MgRh3Ga2 in P4/mmm
functional: DFT (r2SCAN)
EFG tensor eigenvalue V_zz for Mg: 0.44 ×10²¹ V/m²
η_Q(Mg): 0.00
Mg quadrupolar coupling constant C_Q (absolute value): 2.11 MHz
highest nuclear quadrupole resonance frequency of magnesium: 0.633 MHz
EFG tensor eigenvalue V_zz for Ga: -0.77 ×10²¹ V/m²
η_Q(Ga): 0.00

SnFe₃ in I4/mmm
functional: DFT (r2SCAN)
EFG tensor eigenvalue V_zz for Sn: 0.70 ×10²¹ V/m²
η_Q(Sn): 0.00

C15H13BrO4 in P-1
functional: r2SCAN+rVV10
EFG tensor eigenvalue V_zz for Br: 72.6 ×10²¹ V/m²
η_Q(Br): 0.12
Br quadrupolar coupling constant C_Q (absolute value): 542 MHz
highest nuclear quadrupole resonance frequency of bromine: 272 MHz

Tl6I5F in C2/m
functional: r2SCAN+rVV10
EFG tensor eigenvalue V_zz for F: 1.80 ×10²¹ V/m²
η_Q(F): 0.03

AgCrZrS4 in Imma
functional: DFT (r2SCAN)
EFG tensor eigenvalue V_zz for Ag: -4.43 ×10²¹ V/m²
η_Q(Ag): 0.69
EFG tensor eigenvalue V_zz for Cr: -1.09 ×10²¹ V/m²
η_Q(Cr): 0.41
Cr quadrupolar coupling constant C_Q (absolute value): 3.97 MHz
highest nuclear quadrupole resonance frequency of chromium: 2.04 MHz

VCaBaF₇ in P2₁/c
functional: r2SCAN+U
EFG tensor eigenvalue V_zz for Ba: 6.97 ×10²¹ V/m²
η_Q(Ba): 0.37
Ba quadrupolar coupling constant C_Q (absolute value): 39.8 MHz
highest nuclear quadrupole resonance frequency of barium: 20.3 MHz
EFG tensor eigenvalue V_zz for Ca: 2.53 ×10²¹ V/m²
η_Q(Ca): 0.37

Mg₅LaSr₄ in P4/mmm
functional: DFT (r2SCAN)
EFG tensor eigenvalue V_zz for La: 3.81 ×10²¹ V/m²
η_Q(La): 0.00
La quadrupolar coupling constant C_Q (absolute value): 19.0 MHz
highest nuclear quadrupole resonance frequency of lanthanum: 4.06 MHz

ZrSc₂Y in Amm2
functional: DFT (r2SCAN)
EFG tensor eigenvalue V_zz for Y: 2.96 ×10²¹ V/m²
η_Q(Y): 0.17
EFG tensor eigenvalue V_zz for Zr: 4.64 ×10²¹ V/m²
η_Q(Zr): 0.95
Zr quadrupolar coupling constant C_Q (absolute value): 19.8 MHz
highest nuclear quadrupole resonance frequency of zirconium: 5.27 MHz

MoW₄V in P3̄m1
functional: DFT (r2SCAN)
EFG tensor eigenvalue V_zz for V: 0.54 ×10²¹ V/m²
η_Q(V): 0.00
V quadrupolar coupling constant C_Q (absolute value): 0.685 MHz
highest nuclear quadrupole resonance frequency of vanadium: 0.147 MHz
EFG tensor eigenvalue V_zz for Mo: 1.52 ×10²¹ V/m²
η_Q(Mo): 0.00

RuPtSr₂O₆ in C2/m
functional: DFT (r2SCAN)
EFG tensor eigenvalue V_zz for Sr: -5.49 ×10²¹ V/m²
η_Q(Sr): 0.60
Sr quadrupolar coupling constant C_Q (absolute value): 40.5 MHz
highest nuclear quadrupole resonance frequency of strontium: 6.54 MHz
EFG tensor eigenvalue V_zz for Ru: 9.35 ×10²¹ V/m²
η_Q(Ru): 0.52

InFe₂Zr₂ in Cmmm
functional: DFT (r2SCAN)
EFG tensor eigenvalue V_zz for In: -14.1 ×10²¹ V/m²
η_Q(In): 0.02
In quadrupolar coupling constant C_Q (absolute value): 263 MHz
highest nuclear quadrupole resonance frequency of indium: 43.9 MHz

Sn₃PbS₄ in Pm
functional: r2SCAN+rVV10
EFG tensor eigenvalue V_zz for Pb: -15.9 ×10²¹ V/m²
η_Q(Pb): 0.38

Ga₃Pt₂Ba in Cmcm
functional: DFT (r2SCAN)
EFG tensor eigenvalue V_zz for Ba: -10.7 ×10²¹ V/m²
η_Q(Ba): 0.38
Ba quadrupolar coupling constant C_Q (absolute value): 61.1 MHz
highest nuclear quadrupole resonance frequency of barium: 31.3 MHz

ScY₂Se₃ in Immm
functional: DFT (r2SCAN)
EFG tensor eigenvalue V_zz for Y: -0.99 ×10²¹ V/m²
η_Q(Y): 0.21
EFG tensor eigenvalue V_zz for Sc: 1.06 ×10²¹ V/m²
η_Q(Sc): 0.13
Sc quadrupolar coupling constant C_Q (absolute value): 5.63 MHz
highest nuclear quadrupole resonance frequency of scandium: 1.20 MHz

Pt₂BaP₃ in P2₁/c
functional: DFT (r2SCAN)
EFG tensor eigenvalue V_zz for Ba: -13.9 ×10²¹ V/m²
η_Q(Ba): 0.33
Ba quadrupolar coupling constant C_Q (absolute value): 79.1 MHz
highest nuclear quadrupole resonance frequency of barium: 40.3 MHz

CoNbB₄ in P6/mmm
functional: DFT (r2SCAN)
EFG tensor eigenvalue V_zz for Nb: 5.93 ×10²¹ V/m²
η_Q(Nb): 0.00
Nb quadrupolar coupling constant C_Q (absolute value): 45.9 MHz
highest nuclear quadrupole resonance frequency of niobium: 7.65 MHz
EFG tensor eigenvalue V_zz for Co: 4.31 ×10²¹ V/m²
η_Q(Co): 0.00

SrIr3Al2 in P6/mmm
functional: DFT (r2SCAN)
EFG tensor eigenvalue V_zz for Sr: 2.10 ×10²¹ V/m²
η_Q(Sr): 0.00
Sr quadrupolar coupling constant C_Q (absolute value): 15.5 MHz
highest nuclear quadrupole resonance frequency of strontium: 2.58 MHz
EFG tensor eigenvalue V_zz for Al: -3.25 ×10²¹ V/m²
η_Q(Al): 0.00

NaRaTiNbO6 in F-43m
functional: DFT (r2SCAN)
EFG tensor eigenvalue V_zz for Na: 0.00 ×10²¹ V/m²
EFG tensor eigenvalue V_zz for Ra: 0.00 ×10²¹ V/m²
EFG tensor eigenvalue V_zz for Ti: 0.00 ×10²¹ V/m²
EFG tensor eigenvalue V_zz for Nb: 0.00 ×10²¹ V/m²
EFG tensor eigenvalue V_zz for O: 2.38 ×10²¹ V/m²
η_Q(O): 0.03

LiGaMo2O8 in P-1
functional: DFT (r2SCAN)
EFG tensor eigenvalue V_zz for Li: -0.074 ×10²¹ V/m²
η_Q(Li): 0.84
Li quadrupolar coupling constant C_Q (absolute value): 0.072 MHz
highest nuclear quadrupole resonance frequency of lithium: 0.040 MHz
EFG tensor eigenvalue V_zz for Ga: -2.44 ×10²¹ V/m²
η_Q(Ga): 0.72

U₃Ba₂S₉ in C2/c
functional: r2SCAN+rVV10
EFG tensor eigenvalue V_zz for Ba: 5.02 ×10²¹ V/m²
η_Q(Ba): 0.36
Ba quadrupolar coupling constant C_Q (absolute value): 28.6 MHz
highest nuclear quadrupole resonance frequency of barium: 14.6 MHz

V6CS2 in C2/m
functional: DFT (r2SCAN)
EFG tensor eigenvalue V_zz for C: 0.43 ×10²¹ V/m²
η_Q(C): 0.13
EFG tensor eigenvalue V_zz for S: 1.87 ×10²¹ V/m²
η_Q(S): 0.99
S quadrupolar coupling constant C_Q (absolute value): 3.13 MHz
highest nuclear quadrupole resonance frequency of sulfur: 1.81 MHz

KPHSe₃ in C2/m
functional: r2SCAN+rVV10
EFG tensor eigenvalue V_zz for K: 0.39 ×10²¹ V/m²
η_Q(K): 0.58
K quadrupolar coupling constant C_Q (absolute value): 0.562 MHz
highest nuclear quadrupole resonance frequency of potassium: 0.296 MHz
EFG tensor eigenvalue V_zz for P: -1.38 ×10²¹ V/m²
η_Q(P): 0.47

Rb3Ce3HfS8 in R-3m
functional: r2SCAN+rVV10
EFG tensor eigenvalue V_zz for Rb: -6.02 ×10²¹ V/m²
η_Q(Rb): 0.13
Rb quadrupolar coupling constant C_Q (absolute value): 19.4 MHz
highest nuclear quadrupole resonance frequency of rubidium: 9.75 MHz
EFG tensor eigenvalue V_zz for Hf: 2.77 ×10²¹ V/m²
η_Q(Hf): 0.00

AlGaNi₄Hf₂ in P3̄m1
functional: DFT (r2SCAN)
EFG tensor eigenvalue V_zz for Hf: -16.1 ×10²¹ V/m²
η_Q(Hf): 0.00
Hf quadrupolar coupling constant C_Q (absolute value): 1309 MHz
highest nuclear quadrupole resonance frequency of hafnium: 280 MHz
EFG tensor eigenvalue V_zz for Ga: 11.3 ×10²¹ V/m²
η_Q(Ga): 0.00